DFT results

W2MoS6 (space group P3m1) | HSE06 with spin–orbit coupling | undoped Seebeck coefficient (a, 600 K): -264 μV/K | undoped Seebeck coefficient (c, 600 K): 876 μV/K | undoped Seebeck coefficient (c, 900 K): 243 μV/K